Calculated properties

formula  case  method  remark  net growth per cycle (GPC) of Mo at 200 °C [atoms/nm²]
Mo(C6H6)2 + O3 + H2 thermal ALD of Mo on an Mo(110) substrate, reactants dosed in the order listed  doses: 10 Pa for 2 s then 100 Pa for 10 s then 100 Pa for 10 s, with 5 s purges  a mean-field microkinetic model on RPBE//rev-vdW-DF2 (worse than guessing on published processes)  this model missed its lab check; the model has no sink for the precursor's carbon, so any that stays limits growth; saturation is unsure, as dense layers rebuild the surface; no growth of Mo, with solid Mo4O11 favoured; that may be false, as this functional puts deposition too far uphill; not yet steady; the lack of growth may be false, as a ligand can't leave in the model; a gap in growth may be false, as a full layer can jam in the model  0.00